Computed values

Formula; System; Functional; Remark; Result
CHCNH2 adsorbed on Al/Cu-terminated θ-CuAl2(101); -; detailed balance with unit sticking on optB88-vdW//rev-vdW-DF2; the same calculation in rev-vdW-DF2 missed its lab check on binding energies; "log10(k_des/s⁻¹) at 200 °C -8.2; log10(k_des/s⁻¹) at 300 °C -3.6; log10(k_des/s⁻¹) at 400 °C -0.4"
Ir(C2H4)2Cp adsorbed on Ir(211); -; detailed balance with unit sticking on optB88-vdW//rev-vdW-DF2; "the same calculation in rev-vdW-DF2 missed its lab check on binding energies; an adsorbate's ring lies on the surface, and has nearly left its metal; some starts fell apart, so it may be short-lived"; "log10(k_des/s⁻¹) at 200 °C -32.7; log10(k_des/s⁻¹) at 300 °C -23.7; log10(k_des/s⁻¹) at 400 °C -17.5"
AlHCl2 on Al/Ru-terminated RuAl(110); -; detailed balance with unit sticking on rev-vdW-DF2; "this method missed its lab check on binding energies; some starts fell apart, so it may be short-lived"; "log10(k_des/s⁻¹) at 200 °C -13.7; log10(k_des/s⁻¹) at 300 °C -8.5; log10(k_des/s⁻¹) at 400 °C -4.8"
Al(N,N'-dimethylacetamidinate)Cl2 on Al-terminated Ni2Al3(10-11); Me-amd: N,N'-dimethylacetamidinate; detailed balance with unit sticking on r²SCAN+rVV10//rev-vdW-DF2; the same calculation in rev-vdW-DF2 missed its lab check on binding energies; "log10(k_des/s⁻¹) at 200 °C -8.6; log10(k_des/s⁻¹) at 300 °C -3.3; log10(k_des/s⁻¹) at 400 °C 0.3"
HMe-amd adsorbed on Ni/Si-terminated NiSi(010) (axes b < a < c); HMe-amd: N,N'-dimethylacetamidine; detailed balance with unit sticking on rev-vdW-DF2; this method missed its lab check on binding energies; "log10(k_des/s⁻¹) at 200 °C -4.1; log10(k_des/s⁻¹) at 300 °C 0.1; log10(k_des/s⁻¹) at 400 °C 3.0"
PtF6 adsorbed on Pt(111); -; detailed balance with unit sticking on RPBE//rev-vdW-DF2; the same calculation in rev-vdW-DF2 missed its lab check on binding energies; "log10(k_des/s⁻¹) at 200 °C -5.6; log10(k_des/s⁻¹) at 300 °C -1.7; log10(k_des/s⁻¹) at 400 °C 1.0"
SiHBr3/Mo5Si3(110) (Si-terminated); -; detailed balance with unit sticking on r²SCAN+rVV10//rev-vdW-DF2; the same calculation in rev-vdW-DF2 missed its lab check on binding energies; "log10(k_des/s⁻¹) at 200 °C 11.3; log10(k_des/s⁻¹) at 300 °C 12.2; log10(k_des/s⁻¹) at 400 °C 12.7"
Al(Me-amd)(C2H5)2 on RhAl(110), mixed Al/Rh termination; Me-amd: N,N'-dimethylacetamidinate; detailed balance with unit sticking on optB88-vdW//rev-vdW-DF2; the same calculation in rev-vdW-DF2 missed its lab check on binding energies; log10(k_des/s⁻¹) at 200 °C 1.8
adsorbed cyclo-C(CHCH3)CHCHCHCH on the (100) surface of rhodium; -; detailed balance with unit sticking on rev-vdW-DF2; this method missed its lab check on binding energies; "log10(k_des/s⁻¹) at 200 °C -23.7; log10(k_des/s⁻¹) at 300 °C -16.3; log10(k_des/s⁻¹) at 400 °C -11.1"
CuCl on the (001) face of Al/Cu-terminated η2-CuAl in the b < c < a setting; -; detailed balance with unit sticking on RPBE//rev-vdW-DF2; the same calculation in rev-vdW-DF2 missed its lab check on binding energies; "log10(k_des/s⁻¹) at 200 °C -13.5; log10(k_des/s⁻¹) at 300 °C -8.4; log10(k_des/s⁻¹) at 400 °C -4.8"
atomic Cl adsorbed on Al-terminated D023-ZrAl3(110); -; detailed balance with unit sticking on optB88-vdW//rev-vdW-DF2; the same calculation in rev-vdW-DF2 missed its lab check on binding energies; "log10(k_des/s⁻¹) at 200 °C -28.9; log10(k_des/s⁻¹) at 300 °C -21.4; log10(k_des/s⁻¹) at 400 °C -16.1"
Ti(N(CH3)2)2Cl2 adsorbed on Si-terminated C49-TiSi2(021) (axes a < c < b); -; detailed balance with unit sticking on optB88-vdW//rev-vdW-DF2; "the same calculation in rev-vdW-DF2 missed its lab check on binding energies; some starts fell apart, so it may be short-lived"; "log10(k_des/s⁻¹) at 200 °C 4.2; log10(k_des/s⁻¹) at 300 °C 7.1; log10(k_des/s⁻¹) at 400 °C 9.1"
AlClF2/NiAl(100) (Al-terminated); -; detailed balance with unit sticking on optB88-vdW//rev-vdW-DF2; the same calculation in rev-vdW-DF2 missed its lab check on binding energies; "log10(k_des/s⁻¹) at 200 °C -12.0; log10(k_des/s⁻¹) at 300 °C -7.0; log10(k_des/s⁻¹) at 400 °C -3.5"
NO adsorbed on Hf/N-terminated HfN(100); -; detailed balance with unit sticking on RPBE//rev-vdW-DF2; the same calculation in rev-vdW-DF2 missed its lab check on binding energies; "log10(k_des/s⁻¹) at 200 °C -8.0; log10(k_des/s⁻¹) at 300 °C -3.7; log10(k_des/s⁻¹) at 400 °C -0.6"
SiCl2F2 adsorbed on Si/Ti-terminated Ti5Si3(0001); -; detailed balance with unit sticking on optB88-vdW//rev-vdW-DF2; "the same calculation in rev-vdW-DF2 missed its lab check on binding energies; the program warned about an electronic state"; "log10(k_des/s⁻¹) at 200 °C -5.8; log10(k_des/s⁻¹) at 300 °C -1.9; log10(k_des/s⁻¹) at 400 °C 0.8"
SiH2Br2 adsorbed on Sc/Si-terminated ScSi(010) (axes c < a < b); -; detailed balance with unit sticking on optB88-vdW//rev-vdW-DF2; "the same calculation in rev-vdW-DF2 missed its lab check on binding energies; an adsorbate has partly split; some starts fell apart, so it may be short-lived"; "log10(k_des/s⁻¹) at 200 °C -18.7; log10(k_des/s⁻¹) at 300 °C -12.7; log10(k_des/s⁻¹) at 400 °C -8.5"